- Zr4PtCu (I422, tetragonal): HSE06 ΔH_f -0.45 eV/atom
- Ca2CdIBr5 (Cm, monoclinic): SevenNet-l3i5+D3(BJ) (machine-learned potential) bulk modulus 15 GPa
- BAl3P3Sb (P3m1): MACE-MPA-0 (machine-learned potential) ΔH_f -0.14 eV/atom
- SnZnS2 (R-3m, rhombohedral): PBEsol ΔH_f -0.47 eV/atom
- NiCu2Al3 (P-3m1, trigonal): PET-OMat-S (machine-learned potential) frequency of the lowest Γ-point optical mode (negative values denote imaginary frequencies) 103.0 1/cm
- CsH2I (Pmmn, orthorhombic), (001) biaxial strain, ε = +0.8%: LDA energy relative to the unstrained structure 0.299 meV/atom, mean in-plane stress (negative in compression) 0.215 GPa
- ZrTiPt (I4mm): r²SCAN room-temperature resistivity 26.5 μΩ·cm
- AsVO4 (I41/amd, tetragonal): r²SCAN electron band mass 0.74 m_0
- CaSr4Se3S2 (Cm): PET-OMat-S (machine-learned potential) frequency of the lowest Γ-point optical mode (negative values denote imaginary frequencies) 80.00 1/cm
- ordered Mg0.5Zn0.5Te (R3m, rhombohedral), (0001) biaxial strain, ε = +0.75%: HLE17 calculated band-gap energy 1.99 eV
- ScTaAl4 (F-43m, cubic): r²SCAN ΔH_f -0.41 eV/atom
- Mg2CdZn3S6 (P3m1, trigonal): DD-RSH-CAM calculated lowest direct bandgap 2.389 eV
- AgIn2PSe2 (I-4m2, tetragonal): optPBE-vdW (remark: without LO-TO splitting) highest optical phonon frequency at Γ 292 1/cm
- LiCuHfBr6 (R3, rhombohedral), shear strain of +2.25% between the [1-100] and [0001] directions: HSE06+D3(BJ) calculated band-gap energy 3.35 eV
- Na2Bi2O2SSe (P4mm, tetragonal), uniaxial strain ε = +0.75% along [001]: PET-OMAD-S+D3(BJ) (machine-learned potential) atomic volume 18.1 Å³ per atom
- ordered Sn0.125Ge0.25Si0.625 (P3m1, trigonal): HSE06 ΔH_f 0.09 eV/atom